NaNbO2S (P4/mmm), at 15 GPa; BLYP (remark: doubtful); hole mass (harmonic mean over directions): 0.203 m_e
BaCaZr2O6 (I-42m), cell parameters taken from SrCaZr2O6; MS2; hole mass (harmonic mean over directions): 1.304 m_e
KSbO3 (R-3), +6.75% shear strain between [0001] and [11-20]; DFT (LDA) (remark: doubtful); hole mass (harmonic mean over directions): 3.390 m_e
BaPbZr2O6 (Pm); DFT (LDA); hole mass (harmonic mean over directions): 0.671 m_e
h-BN (P63/mmc), -2% biaxial strain in the (0001) plane; DFT (LDA) (remark: doubtful); hole mass (harmonic mean over directions): 1.057 m_e
Ru8GeSi7 (R3); DFT-PBEsol (remark: doubtful: the gap is so narrow that the bands may be inverted); hole mass (harmonic mean over directions): 1.510 m_e
WMoSe2Te2 (P-6m2); DFT (LDA); hole mass (harmonic mean over directions): 0.718 m_e
wurtzite ZnSe (P63mc), +1.5% biaxial strain in the (0001) plane, other dimensions held; MS2; hole mass (harmonic mean over directions): 0.290 m_e; energy relative to the unstrained cell: 4.338 meV/atom; mean in-plane stress, positive in tension: 2.169 GPa; vs experiment: unstrained ZnSe (zincblende, F-43m): hole mass = 0.6 m_e (300 K)